DFT results

the surface step Ir(CH2CHCH2)2* + O* → Ir(CH2CHCH2)* + CH2CH(CH2)O* on the (111) face of iridium was studied in harmonic transition-state theory on optB88-vdW//rev-vdW-DF2 (remark: the same calculation in rev-vdW-DF2 missed its lab check on barriers; the saddle is only one stage's, and another may be higher; a lower path, on which other bonds change too, may exist; the barrier may be far too high, as the path may not begin at the reactant's lowest pose; DFT didn't follow the whole path), where its log10 of the forward rate constant in site⁻¹ s⁻¹ at 200 °C and unit coverages equals -4.7, its log10 of the forward rate constant in site⁻¹ s⁻¹ at 300 °C and unit coverages equals -1.5, its log10 of the forward rate constant in site⁻¹ s⁻¹ at 400 °C and unit coverages equals 0.7 and its log10(k_rev/s⁻¹) at 300 °C, per site at unit coverages equals 0.3.